{"compound": "In₂Te₅", "space_group": "C2/m, no. 12", "system": "+2.25% strain along [010], no Poisson relaxation", "method": "DFT-LDA", "calculated minimum direct band gap [eV]": 0.944}
{"compound": "Cl₄GeNa₂", "space_group": "Cmmm, no. 65", "method": "PET-OMat-S (machine-learned potential)", "modulus of rigidity (Hill average) [GPa]": 9.95, "Young's modulus (Voigt–Reuss–Hill average) [GPa]": 24.82, "max. Γ phonon freq. (computed cell) [cm^-1]": 213.8, "Poisson's ratio (Voigt–Reuss–Hill average)": 0.247, "longitudinal acoustic velocity (polycrystalline average) [km/s]": 3.565, "S-wave velocity of the polycrystalline material [km/s]": 2.066}